{"compound": "Zr3RhIrAuZn3", "space_group": "P-6", "method": "r2SCAN meta-GGA", "density of states at the Fermi energy including spin-orbit interaction [per eV per atom]": 0.57}
{"compound": "YMg5Au6", "space_group": "P2/m", "method": "r2SCAN meta-GGA", "spectral width of the hyperbolic regime [eV]": 0.00, "average interband ε₂ between 800 and 2500 nm": 53}
{"compound": "FrZn4P3", "space_group": "P4/mmm", "method": "r2SCAN meta-GGA", "Zn–P nearest-neighbor distance [Å]": 2.40, "Fr–P nearest-neighbor distance [Å]": 3.78}
{"compound": "TaNbFe4", "space_group": "F-43m", "method": "r2SCAN meta-GGA", "μ_0M_s [T]": 1.25, "Fermi-level spin polarization [%]": 45}